DFT results

DFT-r2SCAN predicts that BaCaSnBiO6 (F-43m) (at 12 GPa) has a volume per atom of 13.9 Å^3/atom.
DFT-r2SCAN predicts that Rb3NbSeTe3 (R3m, #160) has a formation energy from the elements of -1.08 eV per atom.
PBEsol+SOC gives Y3FeIn (Pm-3m, #221) a DOS within ~0.2 eV of E_F of 0.810 states/eV per atom.
PBEsol+SOC predicts that CoPtFe6 (P-6m2, #187) (remark: not the ground state) has a magnetic moment per atom of 2.25 μ_B/atom.